According to DFT-r2SCAN, Ba$_\text{Hf}$-W$_\text{Hf}$ in monoclinic hafnium oxide in P2$_1$/c, no. 14 (charge 0, atom: Ba with 8 O at 2.37 to 3.26 Å, part of the defect) has a Bader charge of Ba (ground state) of 1.58 e.